First-principles data

The (001) surface of TiO2(B) (space group C2/m) (18.8 Å film) was studied in PBE (remark: doubtful: it includes the strain energy of another functional's geometry), where its surface energy per unit area equals 0.36 J/m2. Experiment gives TiO2 (rutile, P42/mnm) a mean surface energy of 2.2 J/m² (anhydrous surface).
Within PET-OMAD-S+D3(BJ) (machine-learned potential), Ca3Ag3Sb2As (space group P-62m) is found to have an E_form of -0.77 eV atom⁻¹.
Neutral antisite Si on the W sublattice (Si_W) in WMoGeSi3 (space group P2_1/m) (supercell size: 24 atoms) was studied in PBEsol, where its DOS within ~0.4 eV of EF equals 0.328 states/eV per atom.
A Bi substitutional on Zr (Bi_Zr) in ZrN (space group P6_3/mmc) (1/18 substitution) was studied in r²SCAN, where its DOS within ~0.4 eV of EF equals 0.264 states/eV per atom.
Within PET-MAD-S 1.6 (machine-learned potential), RbC8 (space group P6/mmm) is found to have a compression modulus of 85 GPa.
SnSi5 (space group P3m1) was studied in PBEsol (remark: doubtful: it includes the strain energy of another functional's geometry), where its E_form equals 0.10 eV atom⁻¹.
A Ge substitutional on P (Ge_P) in RbPb2PBr2 (space group P-6m2) (1/4 substitution) was studied in r²SCAN, where its lattice parameter along the a axis equals 4.268 Å, its lattice parameter c equals 12.49 Å, its mean dopant–neighbour distance over the 6 closest atoms equals 2.999 Å and its change in cell volume per atom equals 0.626 %.
Within PBE, a (110) slab of B2 AlRu (space group Pm-3m) (thickness t = 8.5 Å) is found to have a work function of 4.69 eV.